First-principles data

crystal & space group & case & theory & remark & result \\
\hline
gallium dibromide & #12 & at 1.5 GPa & rev-vdW-DF2 & - & harmonic average of the effective mass of holes over crystal directions 0.838 m₀; median photon energy of the optical transitions 5.909 eV \\
Sn$_{2}$Pb$_{3}$Se$_{2}$Te$_{3}$ & #44 & - & r²SCAN & - & harmonic average of the effective mass of holes over crystal directions 0.080 m₀ \\
BiSc3O6 & R-3 & - & GGA-PBEsol & doubtful & harmonic average of the effective mass of holes over crystal directions 2.507 m₀ \\
Bi$_{2}$InGaC$_{2}$O$_{2}$ & #156 & - & r²SCAN & - & harmonic average of the effective mass of holes over crystal directions 0.355 m₀ \\